{"formula": "cesium strontium vanadium selenide (CsSrVSe4)", "sg": "P2_1/m, No. 11", "xc": "r2SCAN + spin-orbit coupling", "spin-splitting energy ΔE (VB) [meV]": 0.00, "linear-in-k valence-band spin-splitting parameter [eV Å]": 0.00, "conduction band spin-splitting energy [meV]": 0.00, "conduction-band spin-splitting coefficient α [eV Å]": 0.00}
{"formula": "Ba9Nb2O(CN2)N8", "sg": "P-1, No. 2", "xc": "r2SCAN + spin-orbit coupling", "spin-splitting energy ΔE (VB) [meV]": 0.00, "linear-in-k valence-band spin-splitting parameter [eV Å]": 0.00, "conduction band spin-splitting energy [meV]": 0.00, "conduction-band spin-splitting coefficient α [eV Å]": 0.00}